Calculated properties

hybrid DFT (HSE06) gives hexagonal ordered W$_{0.5}$Mo$_{0.5}$Si (space group P$\bar{6}$m2) a D(E) averaged from about 0.2 eV below to about 0.2 eV above E$_F$ of 0.286 states/eV per atom and an average Fermi velocity of 5.224 10⁵ m/s.

MN15-L predicts that orthorhombic NbCuNi$_6$ (space group Cmmm) ((001) biaxial strain, ε = -2%) has a D(E) averaged from about 0.2 eV below to about 0.2 eV above E$_F$ of 0.908 states/eV per atom.

OFR2 gives AgSnBi (space group F-43m) a D(E) averaged from about 0.2 eV below to about 0.2 eV above E$_F$ of 0.344 states/eV per atom and an average Fermi velocity of 5.931 10⁵ m/s.

hybrid DFT (HSE06) gives tetragonal PtCuAl$_6$ (space group P4/mmm) a D(E) averaged from about 0.2 eV below to about 0.2 eV above E$_F$ of 0.327 states/eV per atom.

hybrid DFT (HSE06) gives orthorhombic Ta$_2$ZrAsP$_2$ (space group Amm2) a D(E) averaged from about 0.2 eV below to about 0.2 eV above E$_F$ of 0.528 states/eV per atom.

r2SCAN+SOC gives tetragonal ZrTiCo$_2$Cu$_2$In$_2$ (space group P$\bar{4}$m2) ((110) biaxial strain, ε = +1.6%) a D(E) averaged from about 0.2 eV below to about 0.2 eV above E$_F$ of 0.893 states/eV per atom, a strain-induced change in total energy of 3.949 meV per atom and an average in-plane normal stress (+ tensile, − compressive) of 2.727 GPa.

SCAN predicts that rhombohedral Ga$_3$Al$_2$AsSb$_4$ (space group R3m) (uniaxial strain ε = -0.8% along [0001]) has a D(E) averaged from about 0.2 eV below to about 0.2 eV above E$_F$ of 0.039 states/eV per atom.

DFT (r2SCAN) predicts that rhombohedral Zr$_2$SnN (space group R3m) has a D(E) averaged from about 0.2 eV below to about 0.2 eV above E$_F$ of 0.370 states/eV per atom, an average Fermi velocity of 6.483 10⁵ m/s, an intraband plasma frequency ω$_p$ (isotropic average) of 5.073 eV, a free-carrier plasma energy in the ab plane of 5.812 eV, a ħω_p,c of 3.108 eV and a product of resistivity and electron mean free path, averaged over directions of 13.71 10⁻¹⁶ Ω m².

HISS predicts that SmCu2Ge2 (space group No. 139) (remark: not the ground state) has a D(E) averaged from about 0.2 eV below to about 0.2 eV above E$_F$ of 0.306 states/eV per atom, a spin polarisation of the electronic states near the Fermi level of 13.21 % and a maximum local spin moment of 5.841 μ_B.

rev-vdW-DF2 gives trigonal Lu$_3$As$_2$Bi (space group P$\bar{3}$m1) a D(E) averaged from about 0.2 eV below to about 0.2 eV above E$_F$ of 0.229 states/eV per atom.

MS-PBEl gives tetragonal PdInAgCu (space group P4mm) (fixed PdAuAgCu cell) a D(E) averaged from about 0.2 eV below to about 0.2 eV above E$_F$ of 0.364 states/eV per atom.

r2SCAN+SOC gives orthorhombic IrRu$_3$ (space group Cmmm) a D(E) averaged from about 0.2 eV below to about 0.2 eV above E$_F$ of 0.902 states/eV per atom and an average Fermi velocity of 6.564 10⁵ m/s.

SOGGA predicts that rhombohedral Sc$_4$Au$_3$In (space group R$\bar{3}$m) ((10$\bar{1}$0) biaxial strain, ε = +2%) has a D(E) averaged from about 0.2 eV below to about 0.2 eV above E$_F$ of 0.823 states/eV per atom, a strain-induced change in total energy of 7.589 meV per atom and an average in-plane normal stress (+ tensile, − compressive) of 3.032 GPa.

hybrid DFT (HSE06) predicts that tetragonal V$_5$Mo$_2$ (space group I4/mmm) (10 GPa) has a D(E) averaged from about 0.2 eV below to about 0.2 eV above E$_F$ of 0.868 states/eV per atom.

rSCAN gives cubic Li$_2$RuIn (space group F$\bar{4}$3m) a D(E) averaged from about 0.2 eV below to about 0.2 eV above E$_F$ of 0.501 states/eV per atom and an average Fermi velocity of 4.554 10⁵ m/s.

HSEsol predicts that tetragonal Mg$_2$IrPtCu$_4$ (space group I4/mmm) has a D(E) averaged from about 0.2 eV below to about 0.2 eV above E$_F$ of 0.207 states/eV per atom.

DFT (r2SCAN) gives Ta2Ti2GeSi (space group P4mm) (+1.5% shear strain between [110] and [001]) a D(E) averaged from about 0.2 eV below to about 0.2 eV above E$_F$ of 0.516 states/eV per atom, a strain-induced change in total energy of 0.857 meV per atom and a shearing stress of 1.118 GPa.

r2SCAN-L predicts that tetragonal Ni$_2$AuGa (space group P4/mmm) (ε$_{biax}$ = +2.4% in the (001) plane, all other strains zero) has a D(E) averaged from about 0.2 eV below to about 0.2 eV above E$_F$ of 0.453 states/eV per atom, an average Fermi velocity of 2.273 10⁵ m/s, a strain-induced change in total energy of 14.26 meV per atom and an average in-plane normal stress (+ tensile, − compressive) of 7.318 GPa.

DFT (LDA) gives trigonal Nb$_2$CuCS$_2$ (space group P3m1) ((11$\bar{2}$0) biaxial strain, ε = -0.5%) a D(E) averaged from about 0.2 eV below to about 0.2 eV above E$_F$ of 0.276 states/eV per atom.

AM05 predicts that tetragonal YCu$_3$Ge (space group P4mm) has a D(E) averaged from about 0.2 eV below to about 0.2 eV above E$_F$ of 0.495 states/eV per atom.

hybrid DFT (HSE06) gives monoclinic Zr$_4$Sc$_2$C$_3$ (space group C2/m) a D(E) averaged from about 0.2 eV below to about 0.2 eV above E$_F$ of 0.506 states/eV per atom.

hybrid DFT (HSE06) predicts that rhombohedral Ba$_2$HgCu (space group R3m) has a D(E) averaged from about 0.2 eV below to about 0.2 eV above E$_F$ of 0.825 states/eV per atom and an average Fermi velocity of 3.841 10⁵ m/s.

MGGAC predicts that hexagonal TaRhCo (space group P6$_3$/mmc) ((0001) biaxial strain, ε = +3%) has a D(E) averaged from about 0.2 eV below to about 0.2 eV above E$_F$ of 1.001 states/eV per atom.

BEEF-vdW predicts that tetragonal CrMoPd$_8$ (space group P4/m) (fixed CrMoNi$_8$ cell) has a D(E) averaged from about 0.2 eV below to about 0.2 eV above E$_F$ of 0.719 states/eV per atom.

HSEsol gives Ca2AgZn (space group P4/mmm) a D(E) averaged from about 0.2 eV below to about 0.2 eV above E$_F$ of 0.609 states/eV per atom.

LDA (VWN) gives CaY2InN (space group P4/mmm) a D(E) averaged from about 0.2 eV below to about 0.2 eV above E$_F$ of 0.250 states/eV per atom.

DFT-PBEsol gives orthorhombic TiV$_2$Sn (space group Ama2) (fixed TiNb$_2$Sn cell) a D(E) averaged from about 0.2 eV below to about 0.2 eV above E$_F$ of 1.716 states/eV per atom, a spin polarisation of the electronic states near the Fermi level of -18.96 % and a maximum local spin moment of 0.488 μ_B.

hybrid DFT (HSE06) gives tetragonal Sn$_2$C (space group I$\bar{4}$m2) a D(E) averaged from about 0.2 eV below to about 0.2 eV above E$_F$ of 0.293 states/eV per atom.

hybrid DFT (HSE06) predicts that Ti2Ta5Nb (space group I4/mmm) has a D(E) averaged from about 0.2 eV below to about 0.2 eV above E$_F$ of 1.283 states/eV per atom.

WC gives hexagonal BaPtP (space group P$\bar{6}$m2) a D(E) averaged from about 0.2 eV below to about 0.2 eV above E$_F$ of 0.623 states/eV per atom, an average Fermi velocity of 4.666 10⁵ m/s, an intraband plasma frequency ω$_p$ (isotropic average) of 4.567 eV, a free-carrier plasma energy in the ab plane of 5.517 eV, a ħω_p,c of 1.304 eV and a product of resistivity and electron mean free path, averaged over directions of 16.15 10⁻¹⁶ Ω m².

DFT (r2SCAN) gives hexagonal NiMoP$_2$ (space group P6$_3$/mmc) a D(E) averaged from about 0.2 eV below to about 0.2 eV above E$_F$ of 0.270 states/eV per atom.

DFT (LDA) gives tetragonal Y$_3$Pt$_2$Zn (space group P4/mmm) (fixed Y$_3$Co$_2$Zn cell) a D(E) averaged from about 0.2 eV below to about 0.2 eV above E$_F$ of 0.691 states/eV per atom.